Calculated properties

Compound, Symmetry, System, Theory, Result
LaFe2, No. 227, "neutral vacancy on the La sublattice (V_La), simulation box of 24 atoms", PBEsol, average DOS within approximately ±0.4 eV of the Fermi level 1.155 states/eV per atom; spin polarization near the Fermi level -47.46 %; maximum site-projected spin moment 2.267 μ_B
MgAl11N8As4, No. 156, middle pair, r²SCAN+D3(BJ)-ATM, average DOS within approximately ±0.4 eV of the Fermi level 0.080 states/eV per atom; pair interaction energy (negative = attractive) 0.836 eV